Calculated properties

rhombohedral InMn2Pd2Rh2Sn in R-3m
functional: r2SCAN
ΔEf: -0.55 eV/atom

monoclinic thallium nickel fluoride (TlNiF5) in C2/c
functional: r²SCAN+U
ΔEf: -2.07 eV/atom

tetragonal Mg2S4Si in I-42m
functional: PBE
ΔEf: -1.10 eV/atom

tetragonal strontium osmium boride (SrOsB) in P4/mmm
functional: r2SCAN
ΔEf: 0.62 eV/atom

monoclinic GeLi2Ni3O6 in P2/m
functional: r²SCAN+U
ΔEf: -1.65 eV/atom

Ca2Hg2FeO5 in R-3m
functional: PBEsol
ΔEf: -1.69 eV/atom

monoclinic iron chromium oxide (FeCr2O8) in C2/m
functional: r²SCAN+U
ΔEf: -1.42 eV/atom

orthorhombic thorium manganese hydride (ThMnH8) in Amm2
functional: r2SCAN
ΔEf: -0.21 eV/atom

NaSrBi in P-62m
functional: r²SCAN+rVV10
ΔEf: -0.92 eV/atom

orthorhombic potassium silver oxide (K2Ag4O3) in Imma
functional: r2SCAN
ΔEf: -0.60 eV/atom

triclinic B2BiF3O3 in P1
functional: HSE06
ΔEf: -2.46 eV/atom

orthorhombic barium copper rhenium oxide (Ba2CuReO6) in Imm2
functional: r2SCAN
ΔEf: -2.25 eV/atom